First-principles data

Task: estimate the r2SCAN+rVV10 result for the (0001) surface of Nb4Hg2C3 [P-3m1].
Answer: workfunction 4.55 eV

Q: What does DFT (r2SCAN) give for NbPtSi(112) surface [Pnma]?
A: The workfunction is 4.72 eV.